With LAK on r2SCAN geometries, we obtain for an In atom (neighbours O at 2.08, 2.09, 2.11 and 2.12 Å; H at 2.00 Å; nearest metal Zn at 3.13 Å; 2.0 Å from the defect) at an O vacancy holding two H (charge +1; as two H on metals; the missing O was bonded to 2 In and 1 Ga; nearest metals Ga at 1.7 Å, In at 2.0 Å, In at 2.4 Å, Ga at 3.3 Å and Zn at 3.9 Å) in low-density amorphous structure of InGaZnO4 at 4.75 grams per cubic centimetre (remark: a learned potential made the glass; the structure isn't a minimum in HSE06; this form is never the stable one in HSE06) a s contribution to the local spin moment in the PAW sphere of -0.003 electrons, a p-orbital spin population in the atom's PAW sphere of -0.003 electrons and an on-site d spin population (PAW sphere) of 0.001 electrons.
Calculations on dichlorobis(cyclopentadienyl)hafnium adsorbed on a full inhibitor layer of acetic acid (bound by AcOH + OH* → C2H3O2* + H2O; 3.4 per nm²), less one molecule per cell, on amorphous SiO2 with 4.1×10¹⁴ OH/cm² (slab cell with a surface area of 1.45 nm²) with r2SCAN+rVV10 (remark: not checked against measurements; one patch of a glass that a learned potential made; the slab has a lower form) yield an energy of molecular adsorption, with negative values meaning bound of -0.95 eV.